| compound | system | method | remark | result |
|---|---|---|---|---|
| H-covered GaN(0001), with one Sc atom in the nearest like top site that isn't bonded to the site | reaction H* + H* → H2(g) (recombinative desorption) at two neighbouring top atoms (Ga-H and Ga-H), H on three top atoms in four, 1.05 nm² cell | rev-vdW-DF2//r2SCAN+rVV10 | not checked against measurements; the initial surface has a lower form | reaction energy (to the separated products) 1.21 eV; reaction energy (to the adsorbed products, before desorption) 2.03 eV |
| the reaction CH3OH* → CH3O* + H* on Ru(0001) precovered with 2.9 CH2CHCH2 per nm² | 1.02 nm² cell | optB88-vdW//rev-vdW-DF2 | not checked against measurements | reaction energy (each species adsorbed separately) -0.61 eV |
| (0001)-oriented wurtzite Al0.67Sc0.33N between shorted (110)-oriented molybdenum electrodes | 8 cation planes thick, ordered alloy with zigzag chains of the rarer cation, bcc Mo strained to fit the film, single domain, with Si in place of all the outermost cations at its top interface, at the bottom electrode | r2SCAN+rVV10 | this method missed its lab check; an interface reacted; includes any change in the interface's bonding | change in the electron barrier on polarization switching (pointing away from the electrode minus toward it) -0.32 eV; effective screening length -0.013 Å |
| CH3CH(CH3)CH3 adspecies on the Al termination of NiAl(100) | - | r2SCAN+rVV10//rev-vdW-DF2 | the same calculation in rev-vdW-DF2 missed its lab check on binding energies | harmonic free energy of adsorption at 10 Pa (200 °C) 0.69 eV; harmonic free energy of adsorption at 10 Pa (300 °C) 0.90 eV; harmonic free energy of adsorption at 10 Pa (400 °C) 1.12 eV |